According to PBEsol, Pt3Au6ZnHg2 (space group Cmm2, #35) (under biaxial strain of +2% in the (100) plane) has a density of states within about 0.4 eV of the Fermi level of 0.327 states/eV per atom, an energy relative to the unstrained cell of 4.031 meV/atom and a mean in-plane stress, positive in tension of 1.736 GPa.
At the LDA level, Nb6RhPt (space group Pm-3, #200) shows a density of states within about 0.4 eV of the Fermi level of 0.976 states/eV per atom, a shear modulus (Hill average) of 90.45 GPa, a Young's modulus (Hill average) of 240.3 GPa, a highest zone-centre vibration of the computed cell of 274.2 cm⁻¹, an energy of mixing from Nb3Pt and Nb3Rh in the Pm-3n structure of -1.487 meV/atom and a Poisson's ratio (Hill average) of 0.328.
According to PBEsol, NbCuZn2 (space group Cmmm, #65) has a density of states within about 0.4 eV of the Fermi level of 0.404 states/eV per atom.
At the BLYP level, HfMoGe (space group Pnma, #62) (under biaxial strain of +1% in the (010) plane) shows a density of states within about 0.4 eV of the Fermi level of 0.509 states/eV per atom, an energy relative to the unstrained cell of 2.676 meV/atom and a mean in-plane stress, positive in tension of 2.182 GPa.
At the r2SCAN-L level, Sc2Ag3 (space group I4/mmm) shows a density of states within about 0.4 eV of the Fermi level of 0.715 states/eV per atom.
At the optB88-vdW level, ZrMoN2 (space group P312) shows a density of states within about 0.4 eV of the Fermi level of 0.343 states/eV per atom.
At the mBEEF level, Hf2TaNbGe2 (space group Immm, #71) shows a density of states within about 0.4 eV of the Fermi level of 0.462 states/eV per atom.
According to HSE12s, RhCu2Ag2 (space group C2/m, #12) has a density of states within about 0.4 eV of the Fermi level of 0.287 states/eV per atom and a highest zone-centre vibration of the computed cell of 192.7 cm⁻¹.
At the HSE06 level, W5TiN6 (space group P3m1, #156) shows a density of states within about 0.4 eV of the Fermi level of 0.434 states/eV per atom.
At the r²SCAN level, Fe3GaSi2 (space group P6/mmm) (+0.8% biaxial strain in the (0001) plane) shows a density of states within about 0.4 eV of the Fermi level of 0.357 states/eV per atom, a highest zone-centre vibration of the computed cell of 451.4 cm⁻¹, a largest spin moment on one atom of 2.067 μB, an energy relative to the unstrained cell of 1.774 meV/atom and a mean in-plane stress, positive in tension of 2.657 GPa.
At the LDA level, LaZn3Si (space group Fmm2, #42) shows a density of states within about 0.4 eV of the Fermi level of 0.286 states/eV per atom.
According to TM, LaYZnAl (space group Imm2, #44) has a density of states within about 0.4 eV of the Fermi level of 0.754 states/eV per atom.